Calculated properties

bare Mo(100) following fluorine adsorption, 30.3 × 10¹⁴ cm⁻² F added, surface unit cell of 0.79 nm² by RPBE//r2SCAN+rVV10 (remark: a rebuilt layer, which a real surface needn't reach; its electronic state is in doubt; r2SCAN+rVV10 missed its lab check on level shifts; r2SCAN+rVV10's magnetism here may be an artefact) → work function (WF) 6.08 eV, Φ(modified) − Φ(unmodified) 2.17 eV
an adlayer of SiCl on Co/Si-terminated CoSi2(110), 1.21 nm² cell by rev-vdW-DF2 → work function at an adsorbate density of 0.8 nm⁻² 5.18 eV, q_Bader per adsorbate (average, 0.8 nm⁻²) 0.03 e, work function at an adsorbate density of 6.6 nm⁻² 5.53 eV, q_Bader per adsorbate (average, 6.6 nm⁻²) 0.06 e, work function at an adsorbate density of 7.4 nm⁻² 5.45 eV, q_Bader per adsorbate (average, 7.4 nm⁻²) 0.05 e
nickel disilicide (Fm-3m), unsupported Ø 1.05 nm nanowire with [100] axial orientation, made, Ni12Si24 per period, 36 atoms in total by PBEsol on rescaled r2SCAN geometries (remark: this method missed its lab check on elements' work functions) → WF 4.56 eV
bare W(110), full inhibitor layer of FC6H4NH2 (bound by FC6H4NH2 → C6H5NF* + ½ H2), 1.48 nm² cell, 2.7 molecules per nm² by r2SCAN+rVV10 → surface work function 3.83 eV
aluminum (Fm-3m), unsupported Ø 1.98 nm nanowire with [110] axial orientation, made, periodic cell containing 55 atoms by r2SCAN (remark: this method missed its lab check on elements' work functions) → WF 4.16 eV
Mo/Si-terminated tetragonal MoSi2(110) surface with an adsorbed CH3O layer, 1.25 nm² surface supercell by rev-vdW-DF2 → work function at an adsorbate density of 5.6 nm⁻² 3.58 eV, q_Bader per adsorbate (average, 5.6 nm⁻²) -0.68 e, work function at an adsorbate density of 6.4 nm⁻² 3.63 eV, q_Bader per adsorbate (average, 6.4 nm⁻²) -0.66 e, work function at an adsorbate density of 7.2 nm⁻² 3.51 eV, q_Bader per adsorbate (average, 7.2 nm⁻²) -0.68 e
nickel monoaluminide (Pm-3m), self-supporting film (orientation (110), thickness 1.82 nm), 9 monolayers by RPBE on rescaled r2SCAN geometries (remark: this method missed its lab check on elements' work functions) → WF 4.64 eV
OH-covered Ni(111), 0.85 nm² surface supercell by rev-vdW-DF2 → work function at an adsorbate density of 1.2 nm⁻² 4.78 eV, q_Bader per adsorbate (average, 1.2 nm⁻²) -0.53 e, work function at an adsorbate density of 4.7 nm⁻² 3.29 eV, q_Bader per adsorbate (average, 4.7 nm⁻²) -0.56 e, work function at an adsorbate density of 7.1 nm⁻² 4.35 eV, q_Bader per adsorbate (average, 7.1 nm⁻²) -0.52 e